HSE06 + spin-orbit coupling run on Ba3Sb2O (Pbam), electrons finished: Seebeck coefficient S at T = 900 K and doping concentration 1e+18 cm⁻³ = -371 uV/K, Seebeck coefficient S at T = 900 K and doping concentration 1e+19 cm⁻³ = -477 uV/K, Seebeck coefficient S at T = 900 K and doping concentration 1e+20 cm⁻³ = -290 uV/K, Seebeck coefficient S at T = 900 K and doping concentration 1e+21 cm⁻³ = -107 uV/K
HSE06 + spin-orbit coupling run on Al4SbAs3 (P-43m, cubic), conduction-band electrons finished: maximum S²σ/τ at 300 K = 1.8 ×10¹⁰ W/(m K² s), maximum S²σ/τ at 600 K = 4.9 ×10¹⁰ W/(m K² s), maximum S²σ/τ at 900 K = 9.7 ×10¹⁰ W/(m K² s)
r²SCAN + spin-orbit coupling run on Ge2Ta2O7 (Cmc21), holes finished: Seebeck coefficient S at T = 300 K and doping concentration 1e+18 cm⁻³ = 600 uV/K, Seebeck coefficient S at T = 300 K and doping concentration 1e+19 cm⁻³ = 401 uV/K, Seebeck coefficient S at T = 300 K and doping concentration 1e+20 cm⁻³ = 204 uV/K, Seebeck coefficient S at T = 300 K and doping concentration 1e+21 cm⁻³ = 59 uV/K
r²SCAN + spin-orbit coupling run on CuGa3As2Te2 (P-4m2, tetragonal), hole carriers (remark: The undoped crystal's own electrons and holes change the coefficient by 10 μV/K or more up to 10¹⁹ per cm³ at 600 K and up to 10¹⁹ at 900 K, and the second set's often at heavier doping and lower temperature too. Those values, of which some even have their sign reversed, hang on the gap, and on giving electrons and holes the same relaxation time. r2SCAN usually makes a gap too narrow. HSE06 gives these bands a gap of 0.80 eV) finished: Seebeck coefficient S at T = 300 K and doping concentration 1e+18 cm⁻³ = 359 uV/K, Seebeck coefficient S at T = 300 K and doping concentration 1e+19 cm⁻³ = 206 uV/K, Seebeck coefficient S at T = 300 K and doping concentration 1e+20 cm⁻³ = 111 uV/K, Seebeck coefficient S at T = 300 K and doping concentration 1e+21 cm⁻³ = 57 uV/K
r2SCAN run on BaB2S4 (Cc, monoclinic), at 300 kelvin finished: median group speed of heat-carrying modes in the direction of best heat conduction = 2.0 km s⁻¹, median phonon lifetime (heat-carrying modes, κ_max direction) = 3.3 ps
HSE06 + spin-orbit coupling run on Pb4Zr3TiO12 (I4mm, tetragonal), conduction-band electrons finished: highest power factor normalised by the relaxation time at 900 K with a Seebeck coefficient of magnitude no less than 100 microvolts per K = 13 ×10¹⁰ W/(m K² s)
HSE06 run on CuNiP2O7 (C2, monoclinic) finished: high-frequency dielectric constant ε_∞ = 3.17, real part of the refractive index = 1.78, linear birefringence = 0.076, reflectance R (hν < E_g) = 0.079, electronic polarizability α_e = 11.7 Å³ per formula unit
r²SCAN + spin-orbit coupling run on Rb2PtTe2 (Immm, orthorhombic) (remark: The undoped crystal's own electrons and holes change the coefficient by 10 μV/K or more up to 10¹⁹ per cm³ at 900 K, and the second set's often at heavier doping and lower temperature too. Those values hang on the gap, and on giving electrons and holes the same relaxation time. r2SCAN usually makes a gap too narrow. HSE06 gives these bands a gap of 1.57 eV) finished: undoped a-axis Seebeck coefficient at 600 K = -455 uV/K, undoped a-axis Seebeck coefficient at 900 K = -317 uV/K, intrinsic Seebeck coefficient along the b axis at 600 K = -700 uV/K, intrinsic Seebeck coefficient along the b axis at 900 K = -519 uV/K, Seebeck coefficient S_c of the undoped material at 600 K = -262 uV/K, Seebeck coefficient S_c of the undoped material at 900 K = -60 uV/K